gaseous Fe(iPr-amd)2⁺, sextet, cation of: bis(N,N'-diisopropylacetamidinato)iron
functional: ωB97X-D3(BJ)
Fe–N distance (center to ligand): 1.966 Å
narrowest N–Fe–N angle: 68 °
largest N–Fe–N bond angle: 134 °